Calculated properties

Task: estimate the DFT (r2SCAN) result for VRuAs (P-62m).
Answer: computed energy gap 0.0 eV

Q: What does DFT (r2SCAN) give for CsSc₃In₃(NO₂)F₂₀ (P-1)?
A: The computed energy gap is 3.8 eV.

Task: estimate the DFT (r2SCAN) result for SrSc2S4 (P21/m).
Answer: computed energy gap 1.9 eV

Task: estimate the hybrid DFT (HSE06) result for BeAlBO₄ (Pnma).
Answer: computed energy gap 8.0 eV

Task: estimate the hybrid DFT (HSE06) result for Th₃SbAs₃ (P-4).
Answer: computed energy gap 0.3 eV

Task: estimate the hybrid DFT (HSE06) result for Ac₃MgAgAs₄ (R3m).
Answer: computed energy gap 0.5 eV

Q: What does DFT (r2SCAN) give for Cr₃W₂O₁₅ (I-4)?
A: The computed energy gap is 2.5 eV.

Q: What does r2SCAN+rVV10 give for HfSnMoTe₆ (P1)?
A: The computed energy gap is 0.0 eV.

Q: What does r2SCAN+rVV10 give for zirconium(IV) oxynitrate (P2₁/m)?
A: The computed energy gap is 3.9 eV.

Task: estimate the DFT (r2SCAN) result for ErFe₃N₄ (Cmc2₁) (remark: 4f levels left out).
Answer: computed energy gap 0.7 eV

Q: What does GW (G₀W₀@r2SCAN) give for Cs₉SrW₅TcO₂₄ (P1) (start: r²SCAN)?
A: The computed energy gap is 6.1 eV.

Q: What does hybrid DFT (HSE06) give for Ba₄As₂Te (Cc)?
A: The computed energy gap is 1.8 eV.

Q: What does DFT (r2SCAN) give for ZnTi₂GeS₆ (Imma)?
A: The computed energy gap is 0.1 eV.

Q: What does hybrid DFT (HSE06) give for MnOCl (P21/m)?
A: The computed energy gap is 2.3 eV.

Task: estimate the r2SCAN+rVV10 result for Cu₂SnO₅ (C2/c).
Answer: computed energy gap 0.8 eV

Task: estimate the DD-r2SCANH with spin-orbit coupling result for BiGaO₃ (R-3).
Answer: computed energy gap 5.1 eV